When the (001) surface of TaNb2O6 [P42/mnm] (17.5 Å film) is calculated with PBEsol+DMFT, the maximum long-time d-shell magnetic moment in the paramagnetic phase is 0.341 μB and the largest instantaneous d-electron local moment is 1.460 μB.